Simulation summary

LDA gives Ga3AlPBi3 (Pmm2) a mean density of states in a window of roughly ±0.2 eV centred on EF of 0.085 states/eV per atom.
HSE gives ScAs (Pm-3m, no. 221) (in the unit cell of ScSb) a mean density of states in a window of roughly ±0.2 eV centred on EF of 0.362 states/eV per atom.
GGA-PBEsol predicts that Co2PtNi (P4/mmm, no. 123) (-1.6% equibiaxial strain in (001)) has a mean density of states in a window of roughly ±0.2 eV centred on EF of 1.002 states/eV per atom, a ⟨vF⟩ of 3.395 10⁵ m/s, a spin polarization ratio near the Fermi energy of -59.93 %, a largest atomic spin magnetic moment of 1.749 μ_B, a strain energy of 7.283 meV/atom and an avg. in-plane stress (+ = tension) of -6.196 GPa.
r²SCAN predicts that PdPt2 (C2/m, no. 12) has a mean density of states in a window of roughly ±0.2 eV centred on EF of 1.722 states/eV per atom.
r2SCAN+SOC gives Bi2AsTe (R-3m, no. 166) (remark: doubtful) a mean density of states in a window of roughly ±0.2 eV centred on EF of 0.511 states/eV per atom and a ⟨vF⟩ of 7.673 10⁵ m/s.
GGA-PBEsol predicts that NbMnFe (Imma, no. 74) ([100] axis strained uniaxially by +2%) has a mean density of states in a window of roughly ±0.2 eV centred on EF of 1.307 states/eV per atom, a strain energy of 4.492 meV/atom and a uniaxial stress (tension positive) of 5.850 GPa.
WC gives LaNiGe (P63/mmc, no. 194) a mean density of states in a window of roughly ±0.2 eV centred on EF of 1.065 states/eV per atom.
BEEF-vdW gives ordered Hf0.2Ti0.8N (I4/mmm, no. 139) ([110] axis strained uniaxially by +1.5%) a mean density of states in a window of roughly ±0.2 eV centred on EF of 0.444 states/eV per atom.
r²SCAN predicts that Ba3In2Bi4 (C2/m, no. 12) ([001] axis strained uniaxially by +1%) has a mean density of states in a window of roughly ±0.2 eV centred on EF of 0.140 states/eV per atom, a strain energy of 0.275 meV/atom and a uniaxial stress (tension positive) of 0.294 GPa.
HSE06+D3(BJ) predicts that In3Te4 (R-3m, no. 166) ([0001] axis strained uniaxially by +1.5%) has a mean density of states in a window of roughly ±0.2 eV centred on EF of 0.182 states/eV per atom, a strain energy of 0.853 meV/atom and a uniaxial stress (tension positive) of 0.602 GPa.
r²SCAN predicts that ZrNiGe2 (P4/nmm, no. 129) (remark: doubtful) has a mean density of states in a window of roughly ±0.2 eV centred on EF of 0.597 states/eV per atom.
LDA predicts that Tl2FeFCl3 (Immm, no. 71) (remark: not the ground state) has a mean density of states in a window of roughly ±0.2 eV centred on EF of 0.688 states/eV per atom, a spin polarization ratio near the Fermi energy of -100 % and a largest atomic spin magnetic moment of 3.538 μ_B.